{"compound": "Lu2TiO5", "space_group": "Pnma", "method": "r2SCAN", "electron occupation of the 2p subshell per oxygen atom": 4.9, "O 2p-band center vs. VBM (occupied states) [eV]": -2.23}
{"compound": "CsKC4N6", "space_group": "C2/c", "method": "r2SCAN", "electron occupation of the 2p subshell per nitrogen atom": 3.8, "N 2p-band center vs. VBM (occupied states) [eV]": -3.02}
{"compound": "Zr5Ru4Ir", "space_group": "P4/mmm", "method": "r2SCAN", "electron occupation of the 4d subshell per zirconium atom": 2.9, "occupied Zr 4d band centre relative to EF [eV]": -3.19, "electron occupation of the 4d subshell per ruthenium atom": 7.4, "occupied Ru 4d band centre relative to EF [eV]": -2.95, "electron occupation of the 5d subshell per iridium atom": 8.0, "occupied Ir 5d band centre relative to EF [eV]": -3.65}
{"compound": "La4RhPt2", "space_group": "C2/m", "method": "r2SCAN", "electron occupation of the 5d subshell per lanthanum atom": 2.0, "occupied La 5d band centre relative to EF [eV]": -2.23, "electron occupation of the 4f subshell per lanthanum atom": 0.2, "occupied La 4f band centre relative to EF [eV]": -2.39, "electron occupation of the 4d subshell per rhodium atom": 8.4, "occupied Rh 4d band centre relative to EF [eV]": -2.36}
{"compound": "In5Te6", "space_group": "C2/m", "method": "r²SCAN+rVV10", "electron occupation of the 5s subshell per indium atom": 1.3, "occupied In 5s band centre relative to EF [eV]": -5.27, "electron occupation of the 5p subshell per indium atom": 1.7, "electron occupation of the 5s subshell per tellurium atom": 1.7, "occupied Te 5s band centre relative to EF [eV]": -11.42, "electron occupation of the 5p subshell per tellurium atom": 4.3}
{"compound": "La2Ni2Ge", "space_group": "C2/c", "method": "r2SCAN", "electron occupation of the 5d subshell per lanthanum atom": 2.3, "occupied La 5d band centre relative to EF [eV]": -2.45, "electron occupation of the 4f subshell per lanthanum atom": 0.2, "occupied La 4f band centre relative to EF [eV]": -1.70, "electron occupation of the 3d subshell per nickel atom": 8.9, "occupied Ni 3d band centre relative to EF [eV]": -1.96}
{"compound": "Co8PdS8", "space_group": "Fm-3m", "method": "r2SCAN", "electron occupation of the 3d subshell per cobalt atom": 7.9, "occupied Co 3d band centre relative to EF [eV]": -2.25, "electron occupation of the 4d subshell per palladium atom": 8.9, "occupied Pd 4d band centre relative to EF [eV]": -3.81, "electron occupation of the 3p subshell per sulfur atom": 4.5, "occupied S 3p band centre relative to EF [eV]": -5.69}
{"compound": "TaBS", "space_group": "R-3m", "method": "r²SCAN+rVV10", "electron occupation of the 5d subshell per tantalum atom": 3.9, "electron occupation of the 2p subshell per boron atom": 2.5, "electron occupation of the 3p subshell per sulfur atom": 4.3, "occupied S 3p band centre relative to EF [eV]": -3.78}
{"compound": "TiNb14Ir", "space_group": "Cmmm", "method": "r2SCAN", "electron occupation of the 3d subshell per titanium atom": 2.8, "occupied Ti 3d band centre relative to EF [eV]": -1.31, "electron occupation of the 4d subshell per niobium atom": 4.2, "occupied Nb 4d band centre relative to EF [eV]": -1.74, "electron occupation of the 5d subshell per iridium atom": 7.8, "occupied Ir 5d band centre relative to EF [eV]": -3.49}
{"compound": "Rb6Ge2O7", "space_group": "P21/c", "method": "r2SCAN", "electron occupation of the 4p subshell per rubidium atom": 6.0, "Rb 4p-band center vs. VBM (occupied states) [eV]": -9.69, "electron occupation of the 4s subshell per germanium atom": 0.5, "Ge 4s-band center vs. VBM (occupied states) [eV]": -6.02, "electron occupation of the 4p subshell per germanium atom": 1.0, "Ge 4p-band center vs. VBM (occupied states) [eV]": -2.96}
{"compound": "CsTl2InF6", "space_group": "R-3m", "method": "r2SCAN", "electron occupation of the 5p subshell per cesium atom": 5.9, "Cs 5p-band center vs. VBM (occupied states) [eV]": -5.40, "electron occupation of the 6s subshell per thallium atom": 1.8, "Tl 6s-band center vs. VBM (occupied states) [eV]": -1.75, "electron occupation of the 6p subshell per thallium atom": 0.4, "Tl 6p-band center vs. VBM (occupied states) [eV]": -2.10}
{"compound": "PbIn2GaBr5", "space_group": "Cmc2_1", "method": "r²SCAN+rVV10", "electron occupation of the 6s subshell per lead atom": 1.9, "Pb 6s-band center vs. VBM (occupied states) [eV]": -7.54, "electron occupation of the 6p subshell per lead atom": 1.4, "electron occupation of the 5s subshell per indium atom": 1.8, "In 5s-band center vs. VBM (occupied states) [eV]": -2.72, "electron occupation of the 5p subshell per indium atom": 1.0}